DFT results

Crystal	Space group	Method	Result
hexagonal Pd3Ni3Mo	No. 176	r²SCAN	mean atoms-in-molecules (AIM) basin volume for Mo 13.3 Å3; mean atoms-in-molecules (AIM) basin volume for Ni 11.2 Å3; mean atoms-in-molecules (AIM) basin volume for Pd 14.8 Å3
tetragonal Ru3CoSr2Si4	No. 115	r²SCAN	colour parameter L* 70; colour parameter a* -3; colour coordinate b* 1; chroma C* 3
Ca2N2F	C2/c	r²SCAN	wavelength of the dip in reflectivity 450 nm; dip reflectivity R_dip 8 %
trigonal NpInLiBr6	No. 163	r2SCAN+rVV10	splitting between the top valence band and the next same-spin band 0.27 eV